Calculated properties

Compound, Symmetry, Case, Functional, Remark, Result
monoclinic Mg6NbV2Pb3, "C2/m, #12", -, MACE-MPA-0 (machine-learned potential), without LO-TO splitting, maximum zone-center phonon frequency (no LO-TO splitting) 251 cm^-1
cubic CdCoNiPb, "F-43m, #216", -, DFT (PBEsol), -, enthalpy of formation 0.30 eV per atom
ScAgCuIn, F-43m, -, HSE06 hybrid DFT, -, calculated bandgap energy 0.00 eV
hexagonal BCl3, "P63/m, #176", -, rVV10, without LO-TO splitting, maximum zone-center phonon frequency (no LO-TO splitting) 885 cm^-1
hexagonal Ti4AsInN2, "P-6m2, #187", -, r2SCAN meta-GGA, -, calculated bandgap energy 0.00 eV
monoclinic W7Cu, "C2/m, #12", -, SevenNet-0 (machine-learned potential), -, enthalpy of formation 0.13 eV per atom
NaBiSe2, R-3m, -, DFT (PBEsol), without LO-TO splitting, maximum zone-center phonon frequency (no LO-TO splitting) 166 cm^-1
trigonal Rb2TiCl6, "P-3m1, #164", on the lattice of Cs2TiCl6, r2SCAN meta-GGA, -, total (electronic + ionic) dielectric constant 10.0
hexagonal Gd2O3, "P-3m1, #164", -2.4% biaxial strain in the (10-10) plane, HSE06 hybrid DFT, -, lowest optical phonon frequency at Γ (imaginary shown as negative) 107.6 cm^-1
tetragonal Zr2SiSb3, "P-4m2, #115", -, r2SCAN meta-GGA, -, "bulk resistivity × MFP, c direction 100.4 10⁻¹⁶ Ω m²"
tetragonal Zr8In, "I4/mmm, #139", -, HSE06 hybrid DFT, -, mean atomic volume 23.1 Å3/atom
rhombohedral SrCaSeTe, "R3m, #160", -, MS2, -, directional harmonic mean hole mass ⟨1/mh*⟩⁻¹ 0.434 mₑ